First-principles data

Calculations on Mg2PtAg in P4/mmm, tetragonal with DFT (PBEsol) yield a compression modulus of 92 GPa.